Calculated properties

Formula & Symmetry & Case & Functional & Calculated band gap [eV] \\
\hline
rhombohedral CdS$_2$Te$_3$Zn$_4$ & R3m, No. 160 & - & r2SCAN+SOC & 0.62 \\
tetragonal CuRh$_3$ & I4/mmm, No. 139 & using the IrRh$_3$ cell parameters & r2SCAN+rVV10 & 0.00 \\